r²SCAN+D3(BJ) predicts that HfZr4S3Se7 in P3m1 has a unit-cell parameter a of 3.744 Å, a c-axis lattice parameter of 30.41 Å, a D_calc of 5.363 g/cm^3 and an average distance from each atom to its closest neighbor of 2.634 Å.